## F1 O1 V1(001) slab (P41212), 7.6 Å thick film
GGA-PBEsol results
electronic DOS in a window of about ±0.2 eV centered on the Fermi energy: 0.411 states/eV per atom
spin polarization near EF: 100 %
max. atomic spin moment ms: 1.597 Bohr magnetons

## N1 Nb1 Ta1 (P21/m)
vdW-DF3-opt1 results
electronic DOS in a window of about ±0.2 eV centered on the Fermi energy: 0.398 states/eV per atom

## Ba1 Ge2 Ni1 Ru1(100) slab (I-4m2), 6.1 Å thick film
GGA-PBEsol results
electronic DOS in a window of about ±0.2 eV centered on the Fermi energy: 0.510 states/eV per atom

## Mg4Pd3Au (R-3m)
DFT-LDA results
electronic DOS in a window of about ±0.2 eV centered on the Fermi energy: 0.335 states/eV per atom

## Si6 Ta1 V2 (C222)
OFR2 results
electronic DOS in a window of about ±0.2 eV centered on the Fermi energy: 0.470 states/eV per atom

## Ga2 Ge4 Ir4 Sr1(001) slab (I-42m), 13.4 Å thick film
DFT-LDA results
electronic DOS in a window of about ±0.2 eV centered on the Fermi energy: 0.376 states/eV per atom

## Cu1 Dy1 Si1(11-20) slab (P63/mmc), 4.1 Å thick film
GGA-PBEsol results
electronic DOS in a window of about ±0.2 eV centered on the Fermi energy: 2.804 states/eV per atom
spin polarization near EF: -83.76 %
max. atomic spin moment ms: 4.683 Bohr magnetons

## Mg3Zn2In, (110) film, about 9 Å thick (on the ordered crystal's own axes), with Li for the outermost Mg
SG4 results
electronic DOS in a window of about ±0.2 eV centered on the Fermi energy: 0.355 states/eV per atom

## La1 Pt2 Si1 Zn1(100) slab (P4/nmm), 4.2 Å thick film
HSE results
electronic DOS in a window of about ±0.2 eV centered on the Fermi energy: 0.474 states/eV per atom

## Mo1 Nb2 Ni1(110) slab (P4/mmm), 4.5 Å thick film
HSE results
electronic DOS in a window of about ±0.2 eV centered on the Fermi energy: 0.554 states/eV per atom

## P3 Tc2, (100) thin film, thickness ≈ 10 Å, As substituted for the outermost P
SCAN+rVV10 results
electronic DOS in a window of about ±0.2 eV centered on the Fermi energy: 0.565 states/eV per atom

## Ga1 In4 Se1 Te4 (Imm2)
BEEF-vdW results
electronic DOS in a window of about ±0.2 eV centered on the Fermi energy: 0.472 states/eV per atom

## BaGa2Ge2 (P-3m1)
EV93 results
electronic DOS in a window of about ±0.2 eV centered on the Fermi energy: 0.174 states/eV per atom

## B1 Hf1(001) slab (Cmcm), 8.0 Å thick film
GGA-PBEsol results
electronic DOS in a window of about ±0.2 eV centered on the Fermi energy: 0.555 states/eV per atom

## Fe1 Pt2 Zr5(100) slab (Pbam), 7.2 Å thick film
GGA-PBEsol results
electronic DOS in a window of about ±0.2 eV centered on the Fermi energy: 0.706 states/eV per atom

## Co2 Ni4 Pt3(100) slab (C2/m), 10.4 Å thick film
HSE results
electronic DOS in a window of about ±0.2 eV centered on the Fermi energy: 0.273 states/eV per atom
spin polarization near EF: -28.37 %
max. atomic spin moment ms: 2.494 Bohr magnetons